Formula  Symmetry  System  Method  Remark  Result
K₃FeO₄  I4/mmm  -  SCAN+rVV10  -  largest on-site spin moment 2.994 Bohr magnetons
K5AgO2Se  P4/mmm  -  PBEsol+D3  -  electron effective mass m* 0.47 mₑ
PtAu₂Fe₄  Cmmm  -  MS-B86bl  doubtful: it includes the strain energy of another functional's geometry  E_form -0.03 eV per atom
RbCo₃O₆  C2/m  +1% biaxial strain in the (010) plane  BEEF-vdW  -  DOS within ~0.2 eV of E_F 0.660 states/eV per atom; spin polarization near the Fermi level -92.21 %; largest on-site spin moment 0.533 Bohr magnetons
TaRuCo₂  P4/mmm  -  DFT (LDA)  -  DOS within ~0.2 eV of E_F 0.987 states/eV per atom; mean Fermi velocity ⟨v_F⟩ 3.350 10⁵ m/s
ordered CaAuAs₀.₅Sb₀.₅  P3m1  +2% biaxial strain in the (0001) plane  DFT (r2SCAN)  doubtful  ΔE vs. the undeformed cell 11.53 meV/atom
AuSb₃O₆  P2/m  on the lattice of AuBi3O6  DFT (PBEsol)  -  G_VRH 24.71 GPa; isotropic Young's modulus in the Voigt–Reuss–Hill (VRH) scheme 66.18 GPa; Poisson's ratio (Voigt–Reuss–Hill average) 0.339; polycrystalline P-wave velocity 3.765 km s⁻¹; transverse wave speed c_T in a polycrystalline solid 1.856 km s⁻¹; θ_D from elastic constants 250.2 K
F  R-3m  at 6 GPa  DFT (LDA)  doubtful  directional harmonic mean hole mass ⟨1/m_h*⟩⁻¹ 2.721 mₑ